Simulation summary

cubic Ag2Pd6B in Fm-3m; HSE06; density of states within about 0.2 eV of the Fermi level 0.232 states/eV per atom
LaAg2Al2 in I4/mmm, (100) surface, 9.0 Å film; SOGGA; density of states within about 0.2 eV of the Fermi level 0.735 states/eV per atom
monoclinic AlBa2 in C2/m; LDA; density of states within about 0.2 eV of the Fermi level 1.447 states/eV per atom
tetragonal ZnSr4Ba in P4/mmm, (101) surface, thickness t = 11.6 Å; r2SCAN; density of states within about 0.2 eV of the Fermi level 1.325 states/eV per atom
orthorhombic SnZrHf in Pnma, (100) surface, thickness t = 11.7 Å; GAM; density of states within about 0.2 eV of the Fermi level 1.157 states/eV per atom
orthorhombic SnPd2Ca in Pmmn; HSE06; density of states within about 0.2 eV of the Fermi level 0.326 states/eV per atom
monoclinic Au6RhZr2 in C2/m, (001) surface, thickness t = 12.5 Å; r2SCAN; density of states within about 0.2 eV of the Fermi level 0.505 states/eV per atom
rhombohedral Sn2Pd4Mg in R-3m; HISS; density of states within about 0.2 eV of the Fermi level 0.349 states/eV per atom
Ti3Cr2N5 in Immm, (001) surface, 14.6 Å film; r2SCAN; density of states within about 0.2 eV of the Fermi level 0.347 states/eV per atom; spin polarisation near the Fermi level -19.10 %; largest spin moment on one atom 2.649 μB
monoclinic Bi3Sn2Au4 in C2/m, (010) surface, thickness t = 6.3 Å; PBEsol; density of states within about 0.2 eV of the Fermi level 0.379 states/eV per atom
monoclinic TaHfSe2Te2 in P2/m, nanosheet, number of layers: 3; rMGGAC; density of states within about 0.2 eV of the Fermi level 0.425 states/eV per atom
tetragonal Ag4Ti in I4/m, (100) surface, thickness t = 16.1 Å; HSE06; density of states within about 0.2 eV of the Fermi level 0.469 states/eV per atom